Computed values

RPBE on rescaled r2SCAN geometries gives cleavage through a sheet of Bi on Cu sites in the (111) plane of copper (Fm-3m) (bismuth sheet concentration 6.03/nm², equivalent to 1 in every 3 primitive planar cells, neutral supercell, split at an interlayer distance of 2.06 Å) (remark: not checked against measurements; the guests by themselves already part the crystal) a change in rigid work of separation per Bi atom relative to the pure crystal of -1.74 eV, a critical stress σc for rigid cleavage, estimated at the r²SCAN peak-stress opening of 4.78 GPa and a relative change in maximum cleavage stress with respect to the pristine crystal, estimated at the separation where the r²SCAN traction peaks of -72.4 %.